Calculated properties

* C1 Sn1 Sr1 (P4/nmm): optB88-vdW volume per atom 24.1 Å3/atom
* Ca1 Ir2 Zr2 (I4/mmm): DFT-LDA volume per atom 21.3 Å3/atom